Simulation summary

1. tetragonal LaYMg₅Cd (space group P4/mmm, #123): GGA-PBEsol E_form -0.1 eV/atom
2. TeAs2 (space group P-3m1), neutral As vacancy (site 1 of 3), 63-atom cell, Te-rich: MS-B86bl (remark: doubtful: it includes the strain energy of another functional's geometry) energy of formation 1.3 eV
3. monoclinic Na₂AgBi₃ZrS₈ (space group C2/m, #12): r2SCAN+rVV10 hole effective mass (harmonic mean over directions) 0.345 m_e
4. Y6RuI10 (space group P-1), neutral Y vacancy (site 2 of 3), 34-atom cell: HSE computed largest gap near EF 0.810 eV, computed ε(lowest unoccupied) − ε(highest occupied) 0.651 eV, total spin moment ms of the cell 3 μ_B, largest atomic spin magnetic moment 0.251 μ_B
5. orthorhombic MgTi₅Ni₆ (space group Immm, #71): TM computed band gap Eg 0.0 eV
6. tetragonal TaNb₂Al (space group P4/mmm, #123): BLYP D(E) averaged from about 0.4 eV below to about 0.4 eV above EF 0.731 states/eV per atom
7. monoclinic HfNi₂Te₃ (space group C2/m, #12): r2SCAN+rVV10 computed band gap Eg 0.0 eV
8. hexagonal Te₂Se (space group P6₃mc, #186), nanosheet, 1 layer: TASK hole effective mass (harmonic mean over directions) 0.632 m_e